Relaxed structures from a DFT study of interstitial O at the As core of the 90° Shockley partial in BAs (F-43m)

They can include metastable forms and reference structures, such as a clean host or a free molecule. Learned potentials proposed many of the starting structures, and made any amorphous part.

The defect in the dipole's cell (As288B288O, charge -1, net moment 1 μB), relaxed in r2SCAN:
577
Lattice="16.5858 -16.6472 0.0114 18.557 16.6472 -0.0169 0 0 13.5337" pbc="T T T"
As 17.357 -14.205 0.021
B 19.262 -13.495 0.022
As 13.321 -11.435 0.011
As 19.167 -11.423 0.016
B 15.263 -10.728 0.016
B 21.08 -10.702 0.011
As 9.28 -8.695 0.016
As 15.216 -8.651 0.013
As 21.046 -8.649 0.009
B 17.17 -7.963 0.013
As 17.179 -5.889 0.013
As 22.984 -5.917 0.003
B 24.929 -5.261 0.02
B 7.257 -5.176 0.01
B 13.262 -5.179 0.009
B 19.138 -5.204 0.01
As 24.952 -3.215 0.025
As 30.643 -3.21 -0.002
As 7.192 -3.082 0.003
As 13.337 -3.091 0.01
As 19.21 -3.132 0.01
B 21.172 -2.452 0.002
B 3.22 -2.431 0.025
B 15.348 -2.417 0.01
As 15.561 -0.342 0.023
B 17.541 0.349 0.006
B 1.008 0.354 0.037
As 17.775 2.422 0.009
As 6.5 2.488 0.006
As 12.061 2.555 0.024
B 19.759 3.117 0.004
B 13.995 3.18 0.01
As 25.83 5.117 0.011
As 14.073 5.231 0.008
As 19.877 5.192 0.006
B 27.846 5.824 0.006
B 16.015 5.907 0.006
B 21.861 5.873 0.007
As 10.253 7.983 -0.008
As 16.05 7.968 0.005
As 21.901 7.959 0.006
B 12.191 8.646 0.012
B 23.872 8.649 0.008
B 17.992 8.662 0.003
As 12.182 10.686 0.026
As 17.976 10.733 0.001
As 23.859 10.747 0.002
B 14.104 11.386 -0.004
B 19.915 11.432 0.001
As 19.843 13.508 0.002
B 15.948 14.183 -0.005
B 26.89 -2.574 0.096
As 3.003 -0.34 0.068
B 6.748 0.392 0.078
B 11.601 0.57 0.298
As 27.152 -0.573 0.364
B 9.95 0.565 0.993
As 9.329 2.542 1.527
B 10.28 -5.131 1.649
As 10.302 -3.011 1.59
As 29.463 -0.517 1.557
O 28.021 2.091 1.636
B 7.369 5.97 1.643
As 14.457 -14.211 1.709
B 16.371 -13.5 1.714
As 16.256 -11.427 1.708
As 22.049 -11.396 1.693
B 12.283 -10.778 1.705
B 18.187 -10.73 1.707
As 12.252 -8.673 1.699
As 18.143 -8.661 1.704
As 23.935 -8.647 1.678
B 8.29 -7.974 1.707
B 14.222 -7.966 1.706
B 20.081 -7.966 1.701
B 25.878 -7.999 1.695
As 25.874 -5.971 1.703
As 14.231 -5.875 1.707
As 20.087 -5.906 1.701
As 8.29 -5.847 1.696
B 27.803 -5.308 1.747
B 16.211 -5.194 1.707
B 22.03 -5.233 1.697
As 22.078 -3.176 1.697
As 4.247 -3.106 1.718
As 16.286 -3.116 1.711
B 29.698 -2.55 1.692
B 24.016 -2.534 1.709
B 6.203 -2.368 1.73
B 12.383 -2.356 1.683
B 18.27 -2.43 1.704
As 24.106 -0.477 1.673
As 18.445 -0.355 1.704
B 20.428 0.334 1.684
B 33.254 0.348 1.689
B 14.686 0.364 1.728
As 14.891 2.441 1.704
As 20.701 2.405 1.697
As 3.656 2.454 1.708
B 29.111 2.984 1.679
B 16.85 3.127 1.704
B 22.728 3.074 1.694
B 5.529 3.195 1.689
B 11.178 3.308 1.685
As 28.866 5.112 1.691
As 16.957 5.199 1.699
As 22.839 5.164 1.699
As 11.204 5.312 1.692
B 24.845 5.825 1.712
B 13.141 5.94 1.697
B 18.919 5.892 1.698
As 24.873 7.947 1.7
As 13.158 7.977 1.702
As 18.961 7.968 1.696
B 15.088 8.663 1.697
B 20.921 8.661 1.696
As 15.072 10.719 1.696
As 20.91 10.745 1.695
B 16.995 11.422 1.693
B 22.865 11.453 1.696
As 16.924 13.489 1.688
B 18.837 14.2 1.692
As 18.633 16.291 1.7
As 27.796 -3.278 1.781
As 12.723 -0.285 1.768
B 3.976 0.374 1.771
As 26.271 2.187 1.757
As 6.041 -0.268 1.869
B 26.004 0.183 1.879
As 9.845 -0.239 3.028
B 8.355 3.279 3.249
B 9.404 -2.302 3.291
As 32.297 -0.378 3.349
B 30.278 0.326 3.325
As 8.335 5.301 3.313
As 17.358 -14.204 3.409
B 19.262 -13.491 3.409
As 13.313 -11.444 3.4
As 19.164 -11.426 3.4
B 15.259 -10.736 3.4
B 21.081 -10.72 3.393
As 9.28 -8.696 3.395
As 15.214 -8.658 3.397
As 21.042 -8.665 3.391
B 11.254 -7.962 3.384
B 17.169 -7.968 3.396
B 22.972 -7.982 3.377
As 17.179 -5.894 3.396
As 22.968 -5.945 3.387
As 11.257 -5.841 3.369
B 24.91 -5.32 3.389
B 13.251 -5.163 3.399
B 19.137 -5.206 3.394
B 7.309 -5.116 3.397
As 24.912 -3.304 3.393
As 30.639 -3.194 3.401
As 13.304 -3.067 3.409
As 19.208 -3.136 3.394
As 7.299 -2.978 3.393
B 21.166 -2.457 3.391
B 3.202 -2.436 3.402
B 15.332 -2.41 3.408
As 21.306 -0.381 3.385
As 2.981 -0.343 3.418
As 15.536 -0.335 3.447
B 23.253 0.275 3.362
B 1.008 0.355 3.396
B 11.786 0.395 3.443
B 17.538 0.35 3.42
As 23.629 2.347 3.433
As 17.778 2.424 3.399
As 30.11 2.405 3.408
As 12.023 2.482 3.373
As 6.477 2.557 3.395
B 13.971 3.144 3.392
B 19.765 3.116 3.394
B 32.022 3.127 3.408
As 25.833 5.12 3.424
As 14.06 5.21 3.388
As 19.882 5.195 3.39
B 27.85 5.821 3.387
B 16.008 5.894 3.39
B 21.868 5.878 3.39
B 10.253 5.973 3.376
As 10.253 7.997 3.387
As 16.044 7.96 3.387
As 21.909 7.97 3.387
B 12.195 8.645 3.397
B 17.987 8.657 3.388
B 23.888 8.668 3.389
As 12.188 10.678 3.413
As 17.972 10.729 3.385
As 23.886 10.78 3.383
B 14.101 11.396 3.392
B 19.909 11.427 3.385
As 19.833 13.502 3.382
B 15.943 14.186 3.377
B 26.811 -2.593 3.485
B 25.719 3.005 3.51
B 6.93 0.561 3.695
As 26.473 -0.595 3.759
B 8.573 0.556 4.404
As 24.21 -0.572 4.939
As 9.192 2.522 4.927
As 10.29 -3.011 5.041
As 29.481 -0.401 5.046
B 7.377 5.957 5.031
As 14.451 -14.216 5.108
B 16.368 -13.506 5.109
As 16.251 -11.432 5.095
As 22.046 -11.388 5.092
B 12.295 -10.752 5.087
B 18.184 -10.734 5.093
As 12.258 -8.659 5.078
As 18.14 -8.664 5.089
As 23.939 -8.651 5.066
B 8.29 -7.976 5.088
B 14.226 -7.962 5.086
B 20.078 -7.972 5.084
B 25.875 -7.984 5.087
As 25.872 -5.954 5.094
As 8.29 -5.852 5.085
As 14.238 -5.875 5.085
As 20.085 -5.913 5.085
B 27.807 -5.299 5.113
B 16.217 -5.195 5.087
B 22.028 -5.244 5.079
B 10.275 -5.131 5.066
As 27.791 -3.267 5.141
As 22.072 -3.195 5.081
As 4.227 -3.125 5.085
As 16.297 -3.119 5.09
B 24.012 -2.586 5.075
B 29.657 -2.495 5.079
B 6.161 -2.372 5.083
B 12.334 -2.35 5.122
B 18.282 -2.429 5.089
As 18.472 -0.354 5.101
B 20.446 0.34 5.087
B 33.237 0.346 5.057
B 3.855 0.37 5.122
As 26.994 2.34 5.128
As 14.875 2.441 5.094
As 20.698 2.413 5.095
As 3.652 2.46 5.091
B 16.845 3.123 5.088
B 22.707 3.094 5.105
B 28.983 3.085 5.074
B 5.533 3.214 5.093
B 11.128 3.18 5.059
As 11.176 5.239 5.063
As 16.955 5.199 5.083
As 22.837 5.177 5.086
As 28.89 5.168 5.078
B 13.12 5.905 5.079
B 18.919 5.889 5.083
B 24.842 5.851 5.097
As 13.147 7.954 5.084
As 18.96 7.965 5.08
As 24.87 7.959 5.084
B 15.083 8.646 5.078
B 20.92 8.655 5.08
As 15.071 10.703 5.076
As 20.905 10.737 5.076
B 16.992 11.421 5.075
B 22.857 11.44 5.075
As 16.925 13.493 5.071
B 18.841 14.2 5.074
As 18.642 16.291 5.067
As 5.805 -0.289 5.174
As 12.489 -0.26 5.244
B 14.565 0.371 5.151
B 27.511 0.3 5.258
As 8.679 -0.269 6.406
B 9.136 -2.332 6.665
As 21.417 -0.38 6.739
B 23.465 0.299 6.717
B 30.395 0.298 6.735
As 23.744 2.366 6.746
B 8.353 3.258 6.66
As 8.327 5.286 6.717
As 17.358 -14.204 6.797
B 19.263 -13.495 6.796
As 13.297 -11.446 6.783
As 19.167 -11.423 6.785
B 15.25 -10.739 6.786
B 21.08 -10.702 6.779
As 9.285 -8.686 6.782
As 15.209 -8.657 6.781
As 21.047 -8.649 6.777
B 11.259 -7.968 6.768
B 17.167 -7.966 6.781
B 22.981 -7.962 6.761
As 11.271 -5.86 6.751
As 17.18 -5.89 6.781
As 22.987 -5.915 6.772
B 24.931 -5.259 6.785
B 7.258 -5.175 6.776
B 13.263 -5.178 6.776
B 19.143 -5.203 6.779
As 24.962 -3.211 6.794
As 30.637 -3.21 6.761
As 7.192 -3.082 6.77
As 13.338 -3.09 6.778
As 19.22 -3.129 6.781
B 21.191 -2.45 6.773
B 3.219 -2.431 6.792
B 15.349 -2.416 6.78
As 32.349 -0.372 6.755
As 3 -0.34 6.834
As 15.563 -0.341 6.795
B 17.545 0.35 6.781
B 1.002 0.354 6.803
B 6.749 0.392 6.845
As 17.777 2.423 6.782
As 30.003 2.371 6.78
As 6.502 2.487 6.773
As 12.059 2.555 6.791
B 25.83 3.013 6.783
B 19.763 3.117 6.783
B 31.953 3.124 6.775
B 13.993 3.181 6.777
As 25.851 5.127 6.775
As 14.072 5.232 6.775
As 19.881 5.192 6.777
B 27.847 5.838 6.768
B 16.014 5.909 6.773
B 21.866 5.873 6.779
B 10.252 5.952 6.752
As 10.252 7.982 6.76
As 16.049 7.97 6.772
As 21.903 7.959 6.774
B 12.192 8.641 6.775
B 23.874 8.649 6.777
B 17.99 8.664 6.77
As 12.183 10.678 6.788
As 17.975 10.735 6.768
As 23.86 10.747 6.77
B 14.102 11.385 6.76
B 19.914 11.433 6.768
As 19.841 13.509 6.769
B 15.941 14.185 6.759
B 26.902 -2.58 6.853
As 27.187 -0.578 7.094
B 11.599 0.571 7.065
B 9.949 0.565 7.76
As 9.329 2.542 8.294
As 23.936 -8.645 8.446
B 10.281 -5.129 8.416
As 10.302 -3.01 8.357
As 29.471 -0.539 8.36
B 20.479 0.337 8.449
B 7.37 5.971 8.41
As 14.422 -14.215 8.477
B 16.352 -13.501 8.48
As 16.25 -11.429 8.475
As 22.051 -11.395 8.46
B 12.265 -10.787 8.474
B 18.185 -10.73 8.474
As 12.241 -8.676 8.466
As 18.145 -8.658 8.471
B 8.293 -7.97 8.475
B 14.216 -7.971 8.474
B 20.085 -7.96 8.469
B 25.876 -7.996 8.463
As 25.873 -5.967 8.473
As 14.23 -5.876 8.474
As 20.099 -5.895 8.469
As 8.291 -5.844 8.463
B 27.806 -5.32 8.505
B 16.212 -5.195 8.474
B 22.048 -5.214 8.465
As 27.806 -3.299 8.542
As 4.247 -3.106 8.485
As 16.291 -3.115 8.478
As 22.116 -3.147 8.469
B 29.702 -2.565 8.464
B 24.07 -2.485 8.481
B 6.203 -2.368 8.496
B 12.382 -2.356 8.45
B 18.28 -2.428 8.472
As 18.474 -0.354 8.466
As 24.246 -0.404 8.466
As 12.722 -0.284 8.535
B 33.242 0.346 8.454
B 3.977 0.374 8.537
B 14.684 0.365 8.494
As 26.746 2.31 8.526
As 14.888 2.442 8.47
As 20.734 2.407 8.461
As 3.663 2.454 8.474
B 28.884 2.977 8.47
B 16.847 3.129 8.47
B 22.777 3.07 8.464
B 5.534 3.196 8.455
B 11.177 3.309 8.452
As 28.836 5.113 8.462
As 16.957 5.201 8.465
As 22.856 5.161 8.464
As 11.204 5.313 8.46
B 24.861 5.826 8.48
B 13.14 5.941 8.465
B 18.919 5.894 8.465
As 24.878 7.948 8.468
As 13.157 7.978 8.469
As 18.961 7.969 8.463
B 15.087 8.664 8.463
B 20.921 8.662 8.463
As 15.07 10.72 8.462
As 20.909 10.745 8.462
B 16.993 11.424 8.459
B 22.865 11.453 8.462
As 16.919 13.492 8.454
B 18.832 14.201 8.457
As 18.626 16.292 8.464
As 6.042 -0.269 8.635
B 26.213 0.285 8.645
As 9.844 -0.239 9.795
B 8.356 3.28 10.017
B 22.975 -7.973 10.144
As 11.257 -5.839 10.136
B 9.404 -2.302 10.058
As 32.306 -0.374 10.127
B 30.289 0.31 10.101
As 29.984 2.379 10.147
As 12.022 2.483 10.139
B 19.768 3.115 10.147
B 31.948 3.118 10.147
As 8.336 5.302 10.081
B 10.253 5.974 10.143
As 23.887 10.78 10.15
As 19.832 13.502 10.147
B 15.943 14.187 10.147
As 17.364 -14.203 10.164
B 19.266 -13.49 10.168
As 13.296 -11.451 10.164
As 19.167 -11.423 10.164
B 15.25 -10.742 10.164
B 21.083 -10.716 10.158
As 9.283 -8.69 10.165
As 15.211 -8.661 10.163
As 21.046 -8.66 10.158
B 11.253 -7.958 10.153
B 17.168 -7.968 10.162
As 17.183 -5.892 10.162
As 22.977 -5.932 10.156
B 24.916 -5.295 10.159
B 13.251 -5.162 10.166
B 19.143 -5.201 10.16
B 7.309 -5.116 10.165
As 24.939 -3.269 10.171
As 30.64 -3.197 10.174
As 13.305 -3.066 10.174
As 19.223 -3.129 10.16
As 7.299 -2.978 10.16
B 26.853 -2.596 10.237
B 3.202 -2.435 10.168
B 15.333 -2.409 10.172
B 21.188 -2.443 10.158
As 21.364 -0.369 10.152
As 2.981 -0.342 10.182
As 15.541 -0.335 10.207
B 23.326 0.291 10.155
B 1.008 0.355 10.159
B 11.785 0.395 10.21
B 17.546 0.351 10.176
As 17.78 2.425 10.157
As 23.711 2.353 10.185
As 6.479 2.558 10.162
B 25.822 3.001 10.242
B 13.969 3.145 10.159
As 25.847 5.119 10.197
As 14.059 5.212 10.155
As 19.884 5.194 10.152
B 27.846 5.831 10.163
B 16.007 5.896 10.156
B 21.872 5.877 10.151
As 10.253 7.999 10.154
As 16.044 7.961 10.154
As 21.911 7.969 10.151
B 12.195 8.647 10.166
B 17.986 8.658 10.154
B 23.889 8.668 10.154
As 12.187 10.68 10.181
As 17.971 10.73 10.151
B 14.102 11.394 10.162
B 19.908 11.428 10.151
As 26.66 -0.591 10.444
B 6.93 0.561 10.462
B 8.573 0.557 11.171
As 9.192 2.523 11.695
As 14.461 -14.214 11.838
B 16.374 -13.503 11.847
As 12.258 -8.658 11.846
As 23.94 -8.648 11.832
B 20.08 -7.968 11.85
B 22.031 -5.232 11.847
B 10.274 -5.131 11.834
As 22.089 -3.18 11.85
As 10.29 -3.01 11.808
B 24.025 -2.542 11.849
B 6.161 -2.372 11.849
B 18.281 -2.428 11.849
As 24.26 -0.522 11.785
As 29.506 -0.397 11.834
B 20.442 0.341 11.837
B 33.254 0.346 11.826
As 20.695 2.413 11.841
B 16.846 3.123 11.849
B 22.7 3.093 11.83
B 11.128 3.18 11.827
As 11.176 5.24 11.83
As 16.956 5.198 11.847
As 22.834 5.175 11.848
B 13.119 5.906 11.847
B 18.92 5.888 11.845
B 7.377 5.959 11.797
As 18.961 7.964 11.844
B 15.083 8.646 11.846
B 20.92 8.655 11.844
As 15.072 10.702 11.844
As 20.905 10.737 11.841
B 16.993 11.42 11.842
B 22.857 11.44 11.841
As 16.928 13.492 11.839
B 18.844 14.2 11.841
As 18.652 16.292 11.835
As 16.254 -11.43 11.856
As 22.047 -11.387 11.858
B 12.295 -10.751 11.856
B 18.186 -10.731 11.856
As 18.142 -8.661 11.854
B 8.289 -7.976 11.857
B 14.227 -7.961 11.853
B 25.876 -7.979 11.853
As 8.29 -5.852 11.853
As 14.238 -5.875 11.85
As 20.089 -5.907 11.851
As 25.873 -5.948 11.861
B 27.808 -5.292 11.885
B 16.217 -5.195 11.852
As 27.798 -3.259 11.913
As 4.227 -3.125 11.852
As 16.297 -3.119 11.853
B 29.666 -2.493 11.856
B 12.334 -2.35 11.888
As 18.472 -0.353 11.855
As 5.805 -0.289 11.94
B 3.854 0.37 11.888
B 14.567 0.371 11.913
As 26.994 2.329 11.94
As 14.875 2.441 11.858
As 3.652 2.46 11.854
B 28.986 3.083 11.878
B 5.533 3.215 11.858
As 28.891 5.166 11.851
B 24.839 5.849 11.861
As 13.146 7.957 11.853
As 24.87 7.957 11.85
As 12.49 -0.26 12.009
B 27.545 0.297 12.038
As 8.678 -0.269 13.173
B 9.136 -2.332 13.432
B 8.352 3.259 13.428
B 13.489 -13.505 13.522
B 11.259 -7.973 13.536
B 22.98 -7.963 13.527
As 11.27 -5.863 13.518
As 21.355 -0.379 13.515
As 32.37 -0.375 13.524
B 23.347 0.277 13.479
B 30.435 0.319 13.498
As 23.641 2.349 13.494
As 30.157 2.404 13.506
B 25.697 2.997 13.512
As 8.326 5.286 13.484
B 10.252 5.952 13.518
